HSE06 predicts that Ag substituting for Fe (next to 4 B, 8 Co, 1 Fe and 2 Ni) in Fe3Co4NiB4 (Cmm2) (1 in 9) has a D(E) averaged from about 0.4 eV below to about 0.4 eV above EF of 0.247 states/eV per atom, a spin polarisation near the Fermi level of -5.08 %, a total spin moment ms of the cell of 40.09 Bohr magnetons and a max. atomic spin moment ms of 3.095 Bohr magnetons.
HISS gives Pd substituting for Ir (6-fold site) in Ir3Ni5Si8 (Cm) (1 in 6) a D(E) averaged from about 0.4 eV below to about 0.4 eV above EF of 0.161 states/eV per atom.